DFT results

Ni$_{3}$MoO$_{4}$(TeO$_{3}$)$_{2}$ (P2$_{1}$2$_{1}$2$_{1}$)
functional: r2SCAN+U
largest spin moment within a sphere: 1.69 μB
mean spin splitting in the top 1 eV of filled states: 0.004 eV
mean spin splitting in the bottom 1 eV of empty states: 0.003 eV
best other order less best altermagnet: 0.5 meV per magnetic atom